First-principles data

We ran r²SCAN+U on Li$_{10}$Fe$_6$V(PO$_4$)$_8$ (P1) and found that its ΔV/V$_0$ on Li insertion (V$_0$ = volume of the Li-free host) is 6.5 %, its V$_{avg}$ for 100% Li extraction is 3.80 V, its mean Li–host binding energy is 3.80 eV, its decomposition energy after full lithium extraction (negative if stable) is 106 meV per atom and its theoretical specific energy as a cathode material for lithium batteries is 838 Wh/kg.
We ran r²SCAN+U on tavorite-type LVPF and found that its ΔV/V$_0$ on Li insertion (V$_0$ = volume of the Li-free host) is 7.7 %, its V$_{avg}$ for 100% Li extraction is 3.82 V, its mean Li–host binding energy is 3.82 eV, its decomposition energy after full lithium extraction (negative if stable) is -3 meV per atom and its theoretical specific energy as a cathode material for lithium batteries is 596 Wh/kg.